{"compound": "isolated neutral F–Ba atom pair", "system": "lowest-energy electronic solution found, vs. two non-interacting atoms", "method": "scalar-relativistic ωB97M-V", "remark": "not checked against measurements", "pair potential V(r) at r = 1.8 Å [eV]": -4.423}
{"compound": "isolated neutral Pd–La atom pair", "system": "lowest-energy electronic solution found, vs. two non-interacting atoms", "method": "scalar-relativistic LDA", "remark": "not checked against measurements", "pair potential V(r) at r = 1.4 Å [eV]": 33.21, "pair potential V(r) at r = 1.5 Å [eV]": 18.52, "pair potential V(r) at r = 1.6 Å [eV]": 9.209, "pair potential V(r) at r = 1.8 Å [eV]": -0.472, "pair potential V(r) at r = 2 Å [eV]": -4.083, "pair potential V(r) at r = 2.2 Å [eV]": -5.133}